First-principles data

We ran PET-OMat-S (machine-learned potential) on Re2MoB4 (Immm) and found that its G_Hill is 161.8 GPa, its E_Hill is 416.3 GPa, its ν_VRH is 0.286, its polycrystalline longitudinal sound velocity is 6.533 km s⁻¹, its speed of sound (shear waves, polycrystal) is 3.575 km s⁻¹ and its θ_D from elastic constants is 558.7 K.